Simulation summary

DFT-r2SCAN run on (001) Fe2 Ga1 surface (P4/mmm, no. 123) finished: E_surf = 1.84 J/m^2
G0W0 with the Bethe-Salpeter equation (from r2SCAN) run on cubic disodium tungstate finished: calculated E_g^opt (G0W0+BSE) = 5.50 eV, energy of the lowest-lying direct excitonic state at the G₀W₀+BSE level = 5.50 eV, calculated excitonic binding energy entering the optical bandgap = 2.37 eV
r2SCAN+rVV10 run on Ba8 Fe3 Mn1 S16 (Pm, no. 6), V_{S}× defect finished: total magnetic moment change ΔM upon vacancy formation = -0.15 μB
DD-r2SCANH run on Cs1 Dy1 Se3 Zn1 (Cmcm, no. 63) (remark: 4f levels left out) finished: calculated energy band gap = 3.65 eV
DFT-HSE06 run on Ge1 Hf1 Na2 O5 (P2_12_12_1, no. 19) finished: calculated energy band gap = 5.04 eV
DFT-r2SCAN run on ditantalum silicide (Ta2Si) (I4/mcm, no. 140), (310) surface finished: E_surf = 3.08 J/m^2
DFT-r2SCAN run on Li8 Mg1 Ni1 (P4/nmm, no. 129) finished: compression modulus = 18 GPa
DFT-r2SCAN run on Br18 Hg8 Mg9 (P-31m, no. 162) finished: calculated density = 5.24 g/cm3, formation energy with respect to competing phases = 36 meV per atom, cohesive energy of the solid = 2.52 eV/atom